DFT results

Al1 As1 P1 Tl1 (space group R3m); SG4 (remark: doubtful: the gap is so narrow that the bands may be inverted); mean electron mass 0.02 electron masses
H5 Ir1 Sr2 (space group I4mm); SOGGA; mean electron mass 0.58 electron masses
Bi3SbSe6 (space group R3m); r2SCAN+D3(BJ); mean electron mass 0.16 electron masses
Al2 Bi1 P1 (space group Pmc2_1); PBEsol (remark: doubtful: the gap is so narrow that the bands may be inverted); mean electron mass 0.13 electron masses
Ge1 K2 O4 Zn1 (space group I-4); r²SCAN; mean electron mass 0.40 electron masses
O3 Pt1 Sr1 (space group Imma); r²SCAN; mean electron mass 1.88 electron masses
Al1 Bi1 O2 S1 (space group P4mm); BEEF-vdW; mean electron mass 0.41 electron masses
Hf4 O9 Sn1 (space group C2); PBEsol; mean electron mass 1.71 electron masses
Cl4 Cs1 K1 Li2 (space group Cmmm); r²SCAN; mean electron mass 0.50 electron masses
Ag1 Sc1 Se2 (space group I-42d); HISS; mean electron mass 0.84 electron masses
potassium calcium iodide (space group R-3); LDA; mean electron mass 0.31 electron masses
ordered Ba0.25Sr0.75S (space group P4/mmm); MGGAC; mean electron mass 0.45 electron masses
Ge1 Mg1 N2 O8 (space group C2/m); r²SCAN; mean electron mass 0.50 electron masses
Al2 Ga1 P2 Sb1 (space group I-4m2); r²SCAN; mean electron mass 0.35 electron masses
Sn2 Te5 Zn3 (space group I-4m2); r2SCAN+D3(BJ); mean electron mass 0.40 electron masses
hafnium molybdate (space group P-3m1); vdW-DF2; mean electron mass 0.97 electron masses
CaBi2S4 (space group C2/m); LDA; mean electron mass 0.26 electron masses
As6 Pb1 Sn5 (space group Cm); HSE06+D3(BJ) (remark: doubtful: the gap is so narrow that the bands may be inverted); mean electron mass 0.08 electron masses
Fr1 In1 Te2 (space group P6_3/mmc); LDA; mean electron mass 0.27 electron masses
Bi1 La1 Li2 Te4 (space group P2/m); optB88-vdW; mean electron mass 0.27 electron masses
Al1 Ga1 In2 Sb4 (space group Cm); HISS+SOC; mean electron mass 0.06 electron masses
Sn6SiO8 (space group F-43m); r2SCAN+rVV10; mean electron mass 0.47 electron masses
ordered Ga0.8Al0.2N (space group R3m); r2SCAN+rVV10; mean electron mass 0.20 electron masses
C2ZnN2S2 (space group P21/c); LDA; mean electron mass 0.88 electron masses
magnesium germanium arsenide (space group Pna2_1); TASK; mean electron mass 0.44 electron masses
Mg4 S5 Se3 Zn4 (space group P3m1); r²SCAN; mean electron mass 0.23 electron masses
Hg1 Mg2 Te6 Zn3 (space group P3m1); r²SCAN; mean electron mass 0.11 electron masses
B2 Ca1 O6 Ti1 (space group R-3c); PBEsol (remark: doubtful); mean electron mass 3.76 electron masses
Cs5 F1 H4 (space group R-3m); PBEsol (remark: doubtful); mean electron mass 0.55 electron masses
As1 Cs3 S3 (space group R3m); r²SCAN; mean electron mass 0.63 electron masses
MgSb2O6 (space group P-31m); r2SCAN+D3(BJ)-ATM; mean electron mass 0.33 electron masses
Ca1 Mo2 O8 Sr1 (space group I-4); r²SCAN; mean electron mass 2.73 electron masses